Relaxed structures from a DFT study of O on P's site at the In core of the perfect 60° dislocation in InP (F-43m)

They can include metastable forms and reference structures, such as a clean host or a free molecule. Learned potentials proposed many of the starting structures, and made any amorphous part.

The defect in the dipole's cell (In288OP287, charge -1), relaxed in r2SCAN:
576
Lattice="19.6787 -20.5315 -0.9592 23.5939 20.5315 0.4259 0 0 16.707" pbc="T T T"
P 23.935 -3.853 -0.061
In 19.055 -2.98 -0.066
In 26.348 -2.987 -0.057
P 16.713 -3.888 0.04
P 21.712 -7.261 0.125
P 29.097 -7.177 0.136
In 24.119 -6.41 0.091
P 31.589 -3.543 0.08
P 21.503 -17.534 0.212
In 23.962 -16.658 0.205
P 24.133 -14.089 0.225
In 26.581 -13.253 0.23
P 26.644 -10.665 0.192
In 21.773 -9.821 0.201
In 29.08 -9.789 0.216
In 16.904 -6.428 0.208
In 31.521 -6.192 0.189
P 11.423 -0.629 0.237
In 16.764 -16.695 0.273
P 16.935 -14.139 0.341
In 19.33 -13.25 0.264
P 19.374 -10.693 0.263
In 14.606 -9.868 0.4
P 14.548 -7.334 0.41
In 34.223 -2.849 0.387
P 12.225 -10.742 0.538
In 12.066 -3.082 0.454
In 9.83 -6.612 0.645
P 42.142 -0.471 0.581
In 37.41 0.406 0.609
P 34.95 -0.381 0.666
P 7.413 -7.32 0.772
P 9.806 -4.124 0.803
P 37.963 2.934 0.78
In 5.357 -2.93 0.932
In 35.817 7.264 0.892
In 33.257 4.036 0.975
P 33.382 6.546 1.008
P 6.039 -0.444 1.141
In 1.315 0.462 1.105
In 31.38 1.207 1.073
In 31.016 10.696 1.116
In 8.571 0.387 1.164
P 9.211 2.901 1.194
O 31.056 3.557 1.239
In 28.649 7.395 1.214
P 28.613 9.909 1.23
In 11.797 3.61 1.279
P 11.775 6.257 1.256
P 26.315 6.422 1.325
In 14.191 7.213 1.322
P 14.21 9.828 1.256
P 21.49 9.81 1.346
In 16.648 10.673 1.325
In 23.888 10.69 1.316
P 23.953 13.247 1.347
P 16.729 13.254 1.321
In 26.346 14.151 1.303
P 16.865 2.955 1.447
In 26.452 3.871 1.389
P 19.121 6.386 1.388
In 21.526 7.247 1.38
In 19.174 14.093 1.363
P 19.401 16.654 1.424
P 26.546 16.701 1.394
In 21.857 17.542 1.435
P 14.926 -0.556 1.468
P 24.112 2.957 1.491
In 19.276 3.821 1.481
In 17.268 0.402 1.634
P 22.154 -0.466 1.731
P 29.393 -0.296 1.742
In 24.519 0.42 1.73
P 20.285 -3.853 2.042
In 22.668 -2.991 2.001
P 27.715 -3.755 2.061
In 15.506 -3.006 2.11
In 30.153 -2.772 2.092
P 25.39 -7.228 2.19
In 20.488 -6.404 2.206
In 27.813 -6.338 2.203
P 17.911 -17.576 2.348
In 20.331 -16.665 2.305
P 20.515 -14.105 2.346
In 22.933 -13.23 2.313
P 22.994 -10.663 2.29
P 30.279 -10.718 2.316
In 25.417 -9.805 2.272
P 18.109 -7.282 2.297
P 32.733 -7.153 2.296
In 15.78 -13.249 2.434
In 18.181 -9.83 2.354
In 35.206 -6.377 2.444
P 15.798 -10.707 2.475
In 13.367 -6.481 2.511
P 13.226 -3.96 2.52
P 35.392 -3.806 2.486
In 11.054 -9.907 2.644
In 37.903 -2.995 2.557
P 11.019 -7.4 2.714
P 38.557 -0.49 2.676
In 41 0.423 2.67
In 33.649 0.689 2.707
In 36.837 3.905 2.843
In 6.287 -6.436 2.88
In 8.777 -3.172 2.92
P 6.375 -3.902 3.003
P 34.435 3.138 2.995
P 36.985 6.433 2.964
In 30.005 4.058 3.096
In 32.255 7.397 3.124
P 2.447 -0.43 3.19
In 4.914 0.464 3.225
P 32.22 9.905 3.189
P 9.527 -0.73 3.284
P 5.471 2.996 3.251
In 7.985 3.799 3.278
P 8.103 6.385 3.282
P 29.876 6.562 3.256
In 10.569 7.192 3.331
In 27.443 10.736 3.336
In 13.006 10.756 3.328
In 13.562 0.258 3.432
P 13.142 2.842 3.391
P 27.72 3.027 3.439
P 15.456 6.37 3.428
In 25.118 7.279 3.413
P 17.866 9.807 3.42
P 25.069 9.83 3.402
In 20.287 10.664 3.436
P 20.367 13.229 3.449
P 27.482 13.272 3.385
In 22.783 14.109 3.445
In 15.561 3.782 3.504
P 22.739 6.394 3.474
In 17.88 7.232 3.467
P 23.011 16.666 3.515
In 25.431 17.587 3.495
P 20.526 2.966 3.592
In 22.908 3.839 3.567
P 18.544 -0.459 3.767
P 25.774 -0.448 3.843
In 20.918 0.421 3.785
In 28.108 0.504 3.752
P 23.948 -3.838 4.113
In 19.057 -2.976 4.111
In 26.361 -2.967 4.11
P 16.716 -3.882 4.217
P 31.585 -3.544 4.245
P 21.717 -7.254 4.3
P 29.096 -7.176 4.307
In 24.124 -6.399 4.264
P 21.5 -17.535 4.387
In 16.745 -16.692 4.43
In 23.96 -16.658 4.38
P 24.132 -14.089 4.4
In 26.58 -13.253 4.405
In 19.327 -13.248 4.437
P 19.375 -10.689 4.437
P 26.644 -10.665 4.367
In 21.775 -9.816 4.375
In 29.08 -9.79 4.389
In 16.911 -6.42 4.385
In 31.522 -6.196 4.354
P 11.424 -0.631 4.415
P 16.931 -14.135 4.511
In 14.624 -9.849 4.577
P 14.555 -7.319 4.587
In 12.066 -3.084 4.631
In 34.206 -2.842 4.554
P 12.245 -10.71 4.717
P 34.893 -0.34 4.722
In 37.383 0.433 4.729
In 9.83 -6.616 4.822
P 42.135 -0.469 4.751
P 7.413 -7.328 4.95
P 37.929 2.957 4.916
P 9.806 -4.128 4.979
In 5.358 -2.931 5.111
In 33.443 4.081 5.132
In 35.851 7.305 5.072
P 31.083 3.216 5.234
P 33.434 6.588 5.194
P 6.042 -0.445 5.317
In 8.574 0.387 5.341
In 1.311 0.461 5.28
In 31.018 10.688 5.298
P 9.212 2.902 5.372
P 11.775 6.258 5.433
In 28.673 7.335 5.376
P 14.211 9.829 5.431
P 28.626 9.865 5.398
In 11.798 3.61 5.457
In 26.504 3.878 5.533
P 26.321 6.421 5.496
In 14.192 7.213 5.499
P 21.49 9.809 5.526
In 16.649 10.674 5.501
In 23.888 10.688 5.498
P 23.955 13.245 5.527
P 16.73 13.256 5.494
In 19.176 14.092 5.541
In 26.346 14.152 5.487
P 14.926 -0.555 5.647
P 16.865 2.955 5.627
P 19.122 6.386 5.566
In 21.527 7.247 5.561
P 19.405 16.653 5.6
P 26.546 16.701 5.574
In 21.859 17.542 5.61
P 24.149 2.967 5.653
In 19.276 3.821 5.662
In 17.268 0.403 5.814
P 22.173 -0.458 5.905
P 29.314 -0.423 5.885
In 24.541 0.429 5.897
In 31.432 0.849 6.06
P 20.291 -3.847 6.218
P 27.687 -3.798 6.239
In 22.676 -2.985 6.176
In 15.505 -3.005 6.287
In 30.134 -2.887 6.276
In 25.412 -9.815 6.448
P 25.378 -7.242 6.366
In 20.493 -6.399 6.382
In 27.802 -6.373 6.38
P 17.895 -17.569 6.511
In 20.321 -16.665 6.473
P 20.51 -14.105 6.52
In 22.929 -13.234 6.488
P 22.989 -10.667 6.465
P 30.279 -10.718 6.491
In 18.188 -9.825 6.531
P 18.114 -7.277 6.473
P 32.732 -7.151 6.468
In 15.795 -13.242 6.614
In 35.204 -6.372 6.611
P 35.393 -3.793 6.645
P 15.807 -10.701 6.653
In 13.365 -6.48 6.69
P 13.226 -3.96 6.699
In 37.907 -2.982 6.726
In 11.052 -9.909 6.824
P 38.525 -0.467 6.816
In 40.984 0.429 6.83
P 11.018 -7.401 6.893
In 34.026 0.663 6.935
In 36.917 3.91 7.045
In 6.287 -6.441 7.058
In 8.777 -3.175 7.097
P 37.003 6.441 7.144
P 6.375 -3.906 7.18
P 34.528 3.152 7.198
In 32.26 7.377 7.305
P 2.45 -0.431 7.362
In 4.916 0.464 7.399
P 5.469 2.997 7.427
In 29.932 4.038 7.38
P 32.221 9.89 7.369
P 9.526 -0.732 7.461
In 7.983 3.799 7.455
P 8.102 6.385 7.458
P 29.873 6.55 7.457
In 10.568 7.193 7.507
In 27.455 10.713 7.504
In 13.006 10.756 7.502
In 13.56 0.259 7.609
P 13.143 2.843 7.569
P 15.457 6.37 7.605
In 17.882 7.23 7.645
In 25.129 7.27 7.595
P 17.867 9.806 7.595
P 25.076 9.822 7.579
In 20.288 10.662 7.615
P 20.368 13.227 7.626
P 27.486 13.254 7.558
In 22.784 14.108 7.623
P 27.659 3.005 7.65
In 15.563 3.783 7.684
In 22.931 3.835 7.736
P 22.748 6.39 7.651
P 23.013 16.665 7.691
In 25.432 17.586 7.674
P 20.543 2.967 7.765
P 18.552 -0.455 7.943
In 28.103 0.493 7.949
P 25.777 -0.47 8.017
In 20.928 0.422 7.96
P 23.942 -3.846 8.291
In 19.06 -2.974 8.287
In 26.357 -2.989 8.296
In 24.122 -6.406 8.443
P 16.718 -3.881 8.393
P 31.583 -3.567 8.433
P 26.642 -10.669 8.544
P 21.716 -7.256 8.477
P 29.094 -7.187 8.486
In 31.523 -6.218 8.537
P 21.492 -17.53 8.559
In 16.781 -16.687 8.622
In 23.955 -16.658 8.554
P 24.129 -14.09 8.576
In 26.578 -13.256 8.581
In 19.335 -13.245 8.617
P 19.378 -10.687 8.616
In 21.777 -9.817 8.553
In 29.078 -9.799 8.567
In 16.911 -6.419 8.562
P 11.422 -0.631 8.593
P 16.941 -14.131 8.692
In 34.214 -2.888 8.736
In 14.623 -9.851 8.754
P 14.555 -7.321 8.764
In 12.065 -3.084 8.809
P 12.245 -10.716 8.894
P 42.139 -0.464 8.904
In 37.468 0.431 8.938
In 9.828 -6.616 9
P 35 -0.41 8.987
P 7.413 -7.332 9.128
P 37.976 2.957 9.125
P 9.806 -4.128 9.157
In 5.356 -2.932 9.286
In 33.434 4.051 9.321
In 35.854 7.297 9.25
In 1.314 0.466 9.445
P 33.44 6.563 9.373
P 6.037 -0.446 9.495
In 8.57 0.386 9.518
P 9.21 2.9 9.547
P 31.073 3.193 9.497
In 31.02 10.683 9.475
In 11.796 3.61 9.632
P 11.774 6.257 9.608
In 28.674 7.335 9.569
P 14.209 9.829 9.607
P 28.626 9.863 9.583
P 19.128 6.386 9.743
P 26.324 6.409 9.682
In 14.19 7.213 9.674
In 21.535 7.243 9.739
P 21.495 9.806 9.703
In 16.647 10.673 9.673
In 23.894 10.682 9.676
P 23.956 13.241 9.704
P 16.728 13.256 9.661
In 19.173 14.096 9.712
In 26.351 14.14 9.661
P 26.547 16.692 9.75
P 14.926 -0.554 9.822
P 16.876 2.958 9.803
P 24.134 2.954 9.845
In 19.292 3.821 9.84
In 26.483 3.863 9.753
P 19.404 16.659 9.769
In 21.86 17.547 9.783
In 17.268 0.404 9.987
P 22.178 -0.462 10.081
P 29.328 -0.425 10.083
In 24.551 0.419 10.078
P 20.289 -3.849 10.395
P 27.687 -3.804 10.422
In 22.673 -2.99 10.355
In 31.445 0.836 10.357
P 25.377 -7.244 10.544
In 15.506 -3.005 10.463
In 30.133 -2.894 10.466
P 22.989 -10.668 10.644
In 25.412 -9.818 10.626
In 20.491 -6.401 10.56
In 27.801 -6.379 10.56
P 17.91 -17.566 10.708
In 20.332 -16.662 10.66
P 20.514 -14.103 10.701
In 22.932 -13.234 10.667
P 30.277 -10.723 10.67
In 18.188 -9.826 10.709
P 18.113 -7.278 10.65
P 32.731 -7.163 10.652
In 15.796 -13.242 10.794
P 15.807 -10.702 10.83
In 35.207 -6.397 10.789
P 35.403 -3.825 10.824
In 13.365 -6.482 10.866
P 13.226 -3.96 10.875
In 37.915 -2.994 10.906
In 11.051 -9.912 10.999
P 38.603 -0.492 10.999
In 41.038 0.43 11.007
P 11.018 -7.404 11.069
In 34.065 0.657 11.144
In 6.285 -6.44 11.232
In 36.92 3.91 11.236
In 8.776 -3.175 11.274
P 37.005 6.44 11.325
P 6.374 -3.905 11.356
P 34.531 3.15 11.394
P 2.438 -0.425 11.537
In 32.262 7.364 11.482
P 32.222 9.88 11.544
P 9.525 -0.732 11.638
In 4.908 0.465 11.576
P 5.466 2.996 11.601
In 7.981 3.797 11.63
P 8.1 6.383 11.634
P 29.876 6.539 11.65
P 13.143 2.843 11.743
In 29.95 4.024 11.665
In 10.567 7.189 11.684
In 13.005 10.748 11.681
In 27.457 10.706 11.689
P 27.487 13.249 11.738
In 13.561 0.258 11.785
P 15.455 6.371 11.78
P 22.753 6.387 11.832
In 17.881 7.233 11.818
In 25.136 7.261 11.78
P 17.864 9.809 11.769
P 25.078 9.815 11.759
In 20.285 10.666 11.787
P 20.364 13.232 11.8
In 22.78 14.113 11.795
In 25.429 17.59 11.845
P 27.67 2.992 11.855
In 15.562 3.783 11.856
In 22.946 3.832 11.937
P 23.009 16.67 11.866
P 20.552 2.969 11.95
P 18.547 -0.457 12.116
In 20.922 0.421 12.13
P 25.784 -0.47 12.199
In 28.122 0.478 12.17
P 23.941 -3.847 12.469
In 19.058 -2.975 12.464
In 26.356 -2.989 12.48
In 24.121 -6.407 12.622
P 16.716 -3.882 12.57
P 31.587 -3.569 12.613
P 21.501 -17.534 12.741
In 23.961 -16.659 12.734
P 26.642 -10.67 12.722
In 21.774 -9.819 12.732
In 29.079 -9.799 12.746
P 21.714 -7.258 12.655
P 29.093 -7.188 12.667
In 16.91 -6.421 12.739
In 31.522 -6.217 12.719
In 16.767 -16.689 12.813
P 24.132 -14.091 12.754
In 26.579 -13.257 12.759
In 19.333 -13.247 12.796
P 19.375 -10.689 12.794
P 11.422 -0.631 12.768
P 16.938 -14.134 12.873
In 14.623 -9.852 12.931
P 14.555 -7.321 12.941
In 34.222 -2.913 12.909
In 12.065 -3.085 12.984
P 12.245 -10.716 13.071
P 35.116 -0.474 13.112
P 42.136 -0.464 13.107
In 37.54 0.423 13.105
In 9.828 -6.617 13.175
P 7.412 -7.329 13.301
P 9.806 -4.128 13.333
P 37.957 2.958 13.327
In 35.849 7.297 13.429
In 5.355 -2.93 13.462
In 33.426 4.042 13.521
In 1.312 0.463 13.634
P 33.439 6.56 13.554
In 31.015 10.686 13.643
P 6.036 -0.443 13.669
In 8.569 0.387 13.693
P 9.21 2.902 13.723
P 31.069 3.226 13.804
In 11.796 3.61 13.808
P 11.773 6.257 13.786
In 28.684 7.312 13.766
P 14.209 9.828 13.787
P 28.63 9.847 13.768
In 23.887 10.688 13.845
P 16.727 13.254 13.848
In 26.345 14.152 13.83
P 19.122 6.387 13.917
P 26.331 6.399 13.87
In 14.19 7.212 13.852
In 21.528 7.247 13.911
P 21.489 9.809 13.875
In 16.648 10.672 13.853
P 23.952 13.247 13.876
In 19.172 14.093 13.892
P 26.544 16.702 13.923
P 14.926 -0.556 13.998
P 16.866 2.955 13.977
P 24.178 2.966 14.043
In 19.277 3.821 14.009
In 26.552 3.854 13.985
P 19.404 16.655 13.954
In 21.859 17.547 13.962
In 17.268 0.403 14.163
In 24.529 0.421 14.242
P 22.162 -0.464 14.25
P 29.338 -0.404 14.295
In 22.67 -2.99 14.532
P 20.286 -3.852 14.572
P 27.691 -3.797 14.6
In 15.505 -3.006 14.64
In 30.137 -2.856 14.637
P 25.377 -7.244 14.721
In 20.488 -6.404 14.737
In 27.8 -6.37 14.738
In 20.334 -16.666 14.837
In 22.932 -13.235 14.844
P 22.989 -10.669 14.821
P 30.278 -10.719 14.849
In 25.412 -9.817 14.803
P 18.109 -7.283 14.827
P 32.73 -7.155 14.834
In 31.408 0.901 14.837
P 17.914 -17.574 14.885
P 20.515 -14.106 14.878
In 18.181 -9.831 14.887
In 15.784 -13.253 14.973
P 15.799 -10.711 15.008
In 13.366 -6.48 15.043
In 35.205 -6.387 14.976
P 35.396 -3.815 15.02
P 13.226 -3.96 15.052
In 37.907 -2.989 15.084
In 11.053 -9.907 15.174
P 11.019 -7.4 15.246
P 38.565 -0.486 15.226
In 41.009 0.424 15.21
In 34.078 0.569 15.195
In 6.286 -6.436 15.407
In 8.777 -3.172 15.449
In 36.858 3.892 15.442
P 6.375 -3.902 15.531
P 36.99 6.424 15.502
P 34.465 3.1 15.604
In 32.247 7.398 15.639
P 2.445 -0.428 15.719
P 32.219 9.905 15.718
P 9.526 -0.73 15.813
In 4.913 0.465 15.754
P 5.471 2.996 15.78
In 7.984 3.799 15.808
P 8.102 6.385 15.813
In 27.445 10.73 15.848
P 13.142 2.842 15.92
P 29.88 6.543 15.872
In 10.568 7.191 15.862
In 25.122 7.275 15.946
P 17.865 9.808 15.949
P 25.071 9.827 15.929
In 13.005 10.754 15.861
P 27.482 13.268 15.907
In 13.562 0.259 15.962
In 15.561 3.782 16.033
In 30.041 4.027 16
P 15.455 6.37 15.957
P 22.742 6.391 16.003
In 17.88 7.232 15.995
In 20.285 10.665 15.964
P 20.365 13.23 15.978
In 22.781 14.112 15.972
P 23.009 16.669 16.044
In 25.429 17.589 16.024
P 20.529 2.964 16.117
P 27.752 2.974 16.099
In 22.913 3.834 16.091
P 18.546 -0.461 16.294
In 20.921 0.419 16.309
In 28.054 0.408 16.348
P 25.709 -0.482 16.371
